a-SiO₂ with a surface Si-CH₃ concentration of 4.1 × 10¹⁴ cm⁻², etch step (*O)3Si(CH3) + HF(g) → (*O)2SiF(CH3) + *OH (HF breaking the Si-O back bond), Si center with bond distances of 1.61, 1.64 and 1.66 Å to O and 1.84 Å to C before reaction, 1.66 Å bond cleaved, 1.45 nm² simulation cell | r2SCAN+rVV10 (remark: not checked against measurements; one patch of a glass that a learned potential made; one site of one small amorphous model) | adsorption energy E_ads before reaction (negative = exothermic) -0.44 eV | reaction energy at the most favourable site found (product relative to separated reactants) -1.86 eV
Si(100)-(2×1), with one H on each dimer atom, reaction Si-H* + Si2Cl6 → Si-Cl* + SiH(SiCl3)Cl2 (ligand's swap with surface hydrogen; SiCl3 = trichlorosilyl), 1.18 nm² cell | HSE06-D3(BJ)//r2SCAN+rVV10 (remark: not checked against measurements) | adsorption energy E_ads of the reactant (negative = exothermic) -0.70 eV | ΔE_rxn (separated reactants → separated products) -0.03 eV | ΔE (separated reactants → adsorbed products, before desorption) -0.58 eV | desorption energy of the gas-phase product 0.55 eV